First-principles data

r2SCAN run on 4H-SiC in P63mc, vacancy of C next to a vacancy of C, 4H polytype, charge +2, on the C site with 4 Si at 1.89 Å and the C site with 4 Si at 1.88 to 1.90 Å (remark: such values missed their lab check) finished: initial-state C 1s binding-energy shift from the perfect crystal (mean over 2 atoms 2.6 Å from the defect's centre) = 1.08 eV, initial-state C 1s binding-energy shift from the perfect crystal (one atom 2.7 Å from the defect's centre, the lower in value of 2 sorts there) = 1.11 eV, initial-state C 1s binding-energy shift from the perfect crystal (one atom 2.7 Å from the defect's centre, the higher in value of 2 sorts there) = 1.19 eV, initial-state C 1s binding-energy shift from the perfect crystal (mean over 2 atoms 3.4 Å from the defect's centre) = 0.98 eV, initial-state C 1s binding-energy shift from the perfect crystal (mean over 3 atoms 4.0 Å from the defect's centre, the lower in value of 2 sorts there) = 0.99 eV, initial-state C 1s binding-energy shift from the perfect crystal (one atom 4.0 Å from the defect's centre, the higher in value of 2 sorts there) = 1.04 eV